Calculated properties

PBE0-D3(BJ)//ωB97X-D3(BJ) run on the gas-phase ion-pair formation e⁻ + WCp(CO)2 → WCp(CO)⁻ + CO⁺ + e⁻ (remark: not checked against measurements; a ground state's spin is unsure) finished: thermochemical threshold at 0 K = 15.55 eV
PBE0-D3(BJ)//ωB97X-D3(BJ) run on gas-phase dissociative ionization e⁻ + SiMe2(OSiMe3)2 → (CH3)3SiOSi(CH3)OSi(CH3)3⁺ + CH3 + 2 e⁻, parent molecule: octamethyltrisiloxane (remark: not checked against measurements) finished: thermochemical threshold at 0 K = 9.45 eV